Computed values

compound & space group & system & theory & remark & result \\
\hline
ordered Ga$_{0.5}$Al$_{0.5}$Te & P3m1 & - & PBE+D3 & - & volume 31.3 Å³/atom \\
Nb$_{2}$Y$_{3}$La$_{3}$O$_{14}$ & Pm & - & SevenNet-0 (machine-learned potential) & - & formation energy -3.33 eV/atom \\
marcasite-type RuSb$_{2}$(010) slab & - & thickness t = 10.0 Å & LDA & doubtful: it includes the strain energy of another functional's geometry & surface energy 1.51 J/m2 \\
Ga$_{2}$In$_{2}$S$_{3}$Se & Pm & Cd substituting for In (CdIn) (next to 1 Ga, 2 S and 1 Se), 1/8 substitution & PBE & - & lattice constant a 5.665 Å; lattice constant b 3.894 Å; lattice constant c 9.838 Å; mean distance from the doped site to its 4 nearest neighbours 2.613 Å; change in volume per atom 9.132 % \\